Calculated properties

We ran r²SCAN on a freestanding sheet of WMoS<sub>3</sub>Se (+2% uniaxial strain in its plane, at right angles to a shortest lattice vector) (remark: without LO-TO splitting) and found that its highest zone-center phonon frequency is 439 cm⁻¹.
We ran MACE-MPA-0 (machine-learned potential) on MgMnNi₂N [P4/mmm] (remark: without LO-TO splitting) and found that its highest zone-center phonon frequency is 549 cm⁻¹.
We ran GGA-PBEsol on tetragonal Ru<sub>4</sub>PtGa<sub>5</sub> [P4/mmm] (remark: without LO-TO splitting) and found that its highest zone-center phonon frequency is 230 cm⁻¹.
We ran GGA-PBEsol on Hf3TiBi2As2 [P3m1] (remark: without LO-TO splitting) and found that its highest zone-center phonon frequency is 282 cm⁻¹.
When trigonal InAl<sub>5</sub>NAs<sub>5</sub> [P3m1] is calculated with SevenNet-0 (machine-learned potential) (remark: without LO-TO splitting), the highest zone-center phonon frequency is 508 cm⁻¹.
When orthorhombic TiRuAl [Amm2] is calculated with PET-OMAD-S (machine-learned potential) (remark: without LO-TO splitting), the highest zone-center phonon frequency is 498 cm⁻¹.
When hexagonal Pt<sub>2</sub>Ga [P6<sub>3</sub>/mmc] is calculated with HSE (remark: without LO-TO splitting), the highest zone-center phonon frequency is 224 cm⁻¹.
We ran GGA-PBEsol on TaIrCu4 [F-43m] (remark: without LO-TO splitting) and found that its highest zone-center phonon frequency is 404 cm⁻¹.